First-principles data

formula & symmetry & functional & result \\
\hline
monoclinic Cs$_8$Br$_3$Cl$_4$ & C2/m & r2SCAN+rVV10 shifted to the HSE06 gap & refractive index n at 59° from [100] (λ = 589 nm) 1.35; b-axis refractive index at 589 nm 1.36; n(589 nm) at 14° from c 1.38 \\
monoclinic Na$_3$Mg$_2$IrO$_6$ & C2/m & r2SCAN shifted to the HSE06 gap & n(589 nm) 1.02 \\
Ag5In2F12 & C2/m & r2SCAN shifted to the HSE06 gap & n(589 nm) 2.69 \\
Li2CeScSe4 & P2/m & r2SCAN shifted to the HSE06 gap & n(589 nm) for E ⊥ bc 2.36; n$_c$(589 nm) 2.53; b-axis refractive index at 589 nm 2.53 \\
KNaPt(CN)4·3H2O & Cc & r2SCAN+rVV10 shifted to the HSE06 gap & n(589 nm) 1.71 \\
trigonal InGeIrO$_6$ & P$\bar{3}$1c & r2SCAN shifted to the HSE06 gap & index of refraction at 589 nm for light polarized perpendicular to the c-axis 0.16; n$_c$(589 nm) 1.08 \\
monoclinic K$_2$Ce$_2$HfS$_6$ & C2/m & r2SCAN+rVV10 shifted to the HSE06 gap & index of refraction at 589 nm for light polarized perpendicular to the ab-plane 2.00; index of refraction for a-polarized light (589 nm) 2.18; b-axis refractive index at 589 nm 2.18 \\
hexagonal K$_2$RhO$_3$ & P6$_3$/mcm & r2SCAN shifted to the HSE06 gap & index of refraction at 589 nm for light polarized perpendicular to the c-axis 2.09; n$_c$(589 nm) 0.59 \\
CrP4O12 & P21 & r2SCAN+U shifted to the HSE06 gap & n(589 nm) 1.11 \\
tetragonal BaBiTe$_2$F & P4/nmm & r2SCAN+rVV10 shifted to the HSE06 gap & n(589 nm) 2.15 \\
monoclinic Na$_3$Ce$_2$NpSe$_6$ & C2/m & r2SCAN+rVV10 shifted to the HSE06 gap & index of refraction at 589 nm for light polarized perpendicular to the ab-plane 2.27; index of refraction for a-polarized light (589 nm) 2.58; b-axis refractive index at 589 nm 2.59 \\
trigonal ZnIrTeO$_6$ & P$\bar{3}$1c & r2SCAN shifted to the HSE06 gap & n(589 nm) 1.61 \\
trigonal AcMgOsO$_6$ & P312 & r2SCAN shifted to the HSE06 gap & n(589 nm) 1.58 \\
tetragonal BiSbOS$_2$ & P4/nmm & r2SCAN shifted to the HSE06 gap+SOC & n(589 nm) 3.06 \\
monoclinic AuRhF$_6$ & C2/m & r2SCAN+rVV10 shifted to the HSE06 gap & n(589 nm) 0.83 \\
Au(O2)F4 & P-1 & r2SCAN+rVV10 shifted to the HSE06 gap & n(589 nm) 0.93 \\
triclinic AgCuCl$_6$ & P$\bar{1}$ & r2SCAN+rVV10 shifted to the HSE06 gap & n(589 nm) 1.41 \\
OsRbO3 & #194 & r2SCAN shifted to the HSE06 gap & n(589 nm) 3.28; 589 nm birefringence 3.791 \\
monoclinic Tl$_2$Ag(CO$_3$)$_2$ & C2/m & r2SCAN shifted to the HSE06 gap & n(589 nm) 1.72 \\
monoclinic LiPaBr$_4$ & C2/m & r2SCAN+rVV10 shifted to the HSE06 gap & n(589 nm) 1.64 \\
tetragonal CsAt$_2$ & I4/mmm & r2SCAN+rVV10 shifted to the HSE06 gap & n(589 nm) 3.52 \\
Li3Ti3VO8 & C2/m & r2SCAN+U shifted to the HSE06 gap & n(589 nm) 2.00 \\
triclinic Cu$_2$NiTaO$_6$ & P1 & r2SCAN+U shifted to the HSE06 gap & n(589 nm) 2.86 \\
MgVO3 & P-1 & r2SCAN+U shifted to the HSE06 gap & n(589 nm) at 52° from c 2.05; refractive index n at 25° from [010] (λ = 589 nm) 2.15; refractive index n at 23° from [100] (λ = 589 nm) 2.38 \\